ordered Hg₀.₇₅Zn₀.₂₅Te (I-42m, no. 121) by HSE06 => calculated bandgap energy 0.48 eV
chalcopyrite BeSiAs₂, temperature: 900 by r2SCAN+rVV10 => κ_L,c(900 K) from DFT (r2SCAN) + phonon BTE 30.27 W/m-K
Cs₂SrC₂O₆ (R-3m, no. 166) by HSE06 => calculated direct gap E_g^dir 5.79 eV, calculated band gap with SOC 5.79 eV, ρ_calc 3.93 g/cm^3, ΔE vs. competing phases 6 meV atom⁻¹
Tl₈Au (I4/mmm, no. 139), (301) surface plane by PBEsol => γ_surf 0.32 J m⁻²
monocalcium aluminate (P2₁/m, no. 11) by Boltzmann equation in r2SCAN => wave-like tunneling fraction of the lattice thermal conductivity at room temperature from the Boltzmann transport equation with r2SCAN 3.25 %, highest-to-lowest directional ratio of lattice thermal conductivity κ_l at room temperature obtained by solving the BTE with r2SCAN force constants 1.78, lowest directional κ_L at room temperature (r2SCAN, phonon BTE) 12.14 W/m-K, mean phonon Γ/ω at room temperature (r2SCAN BTE) 1.06 %, κ_l,avg at room temperature (r²SCAN) 16.7 W/m-K
NpBi₆O₁₂ (R-3, no. 148), temperature: 300, grain: 50 by Boltzmann equation in PET-OMat, on a structure that the potential relaxed and DFT didn't => phonon ⟨Γ/ω⟩ at room temperature (MLIP, BTE) 6.84 %, κ_C/(κ_P + κ_C) at room temperature (phonon BTE, ML potential) 37.14 %, relative weight of the four-phonon channel in the scattering of phonons that carry heat, from MLIP-based Boltzmann transport at room temperature 17.0 %, phonon mean-free-path at a normalised accumulated thermal conductivity of 0.5 at room temperature (Peierls–Boltzmann equation, ML interatomic potential) 10.9 nm
AuIr₃ (R-3m, no. 166) by r2SCAN => transport spin polarization (negative if minority spins dominate) 0.00 %, ω_p,min over all directions 6.08 eV, max. eigenvalue of the ω_p tensor 8.01 eV, ρ_0λ 5.8 10⁻¹⁶ Ω m², resistivity × electron MFP, best axis 4.9 10⁻¹⁶ Ω m², highest ρλ among the transport axes 9.3 10⁻¹⁶ Ω m²
Tl2SnSb2S6 (P-3) by HSE06 => calculated bandgap energy 1.73 eV
CdAg₄Gd (F-43m, no. 216) by r2SCAN => maximum on-site magnetic moment 7.18 μB, magnetic polarization J 0.00 T, Fermi-level spin polarization magnitude 0.00 %, energy of the lowest non-ferromagnetic order relative to the ferromagnetic state -21 meV per magnetic atom
ordered BiSbTe₁.₅Se₁.₅ (R3m, no. 160), plane: (1 0 1), donors: 5, acceptors: 5, bias: 0.3, share: 40 by HSE06's form (at 40% exact exchange) with spin-orbit coupling => calculated minimum direct gap minus fundamental gap 0.00 eV, conduction-band density of states mass m_d* on the n-type side 0.26 m_e
GaCdSm (P-62m, no. 189) by r2SCAN (remark: 4f levels left out) => calculated bandgap energy 0.00 eV
Mn₂SrF₆ (P-31m, no. 162) by r2SCAN+U => ρ_calc 3.76 g/cm^3, ΔE vs. competing phases 37 meV atom⁻¹
CrZnN₂ (Pna2₁, no. 33) by r2SCAN => enthalpy of formation -0.41 eV atom⁻¹
pseudobrookite magnesium dititanate, temperature: 300 by r2SCAN => κ_L,c(300 K) from DFT (r2SCAN) + phonon BTE 9.67 W/m-K
V₄MgS₈ (F-43m, no. 216) by r2SCAN => B_0 72 GPa
BiSc₂Se (R-3m, no. 166) by the Boltzmann equation for a metal (r2SCAN, scaled by Ziman's formula, with PBEsol's spin-orbit correction) => Ziman resistivity ρ_e-ph at T = 77 K (r²SCAN plus SOC correction, if any) 7.84 uOhm cm
half-Heusler IrZrAs, temperature: 300 by Boltzmann equation in the hybrid HSE06 => orientationally averaged κ_ph at room temperature from the BTE with HSE06 force constants 15.74 W/m-K, lowest principal lattice thermal conductivity (LTC) at room temperature from an HSE06 phonon BTE calculation 15.74 W/m-K, highest-to-lowest directional ratio of lattice thermal conductivity κ_l at room temperature obtained by solving the BTE with HSE06 1.00, mean ratio of phonon linewidth to phonon frequency at room temperature from the Boltzmann equation with HSE06 force constants 0.45 %, fractional contribution of the wave-like channel to κ_ph at room temperature (BTE, HSE06 force constants) 0.47 %
Ca2AlNbO6 (P21/c), (11-3) surface by r2SCAN => γ_surf 1.51 J m⁻²
CaIn2Bi (P4/mmm) by r2SCAN+rVV10 => rigidity modulus 15 GPa, Young's modulus 40 GPa
alpha-copper(II) orthovanadate (P-1, no. 2) by Boltzmann equation in the hybrid HSE06 (remark: without scattering by spins) => HSE06 anisotropy ratio (max/min) of the lattice thermal conductivity at room temperature 5.26, HSE06 lattice thermal conductivity along the least conductive direction at room temperature 2.10 W/m-K, orientationally averaged κ_ph at room temperature from the BTE with HSE06 force constants 6.57 W/m-K
SnSc₂Te₄ (R-3m, no. 166) by vdW-DF3-opt2 => ρ_calc 5.62 g/cm^3, ΔE vs. competing phases 68 meV atom⁻¹
SnNi₅As₂ (Immm, no. 71) by the Boltzmann equation for a metal (r2SCAN, scaled by Ziman's formula, with PBEsol's spin-orbit correction) => Ziman resistivity ρ_e-ph at T = 77 K (r²SCAN plus SOC correction, if any) 5.01 uOhm cm
CuCo₂P₂O₈ (P2₁/c, no. 14) by r2SCAN+U => enthalpy of formation -1.93 eV atom⁻¹
MoYB₄ (Pbam, no. 55) by Boltzmann equation in r2SCAN => wave-like tunneling fraction of the lattice thermal conductivity at room temperature from the Boltzmann transport equation with r2SCAN 0.67 %, highest-to-lowest directional ratio of lattice thermal conductivity κ_l at room temperature obtained by solving the BTE with r2SCAN force constants 1.25, lowest directional κ_L at room temperature (r2SCAN, phonon BTE) 39.16 W/m-K, mean phonon Γ/ω at room temperature (r2SCAN BTE) 0.39 %, κ_l,avg at room temperature (r²SCAN) 43.6 W/m-K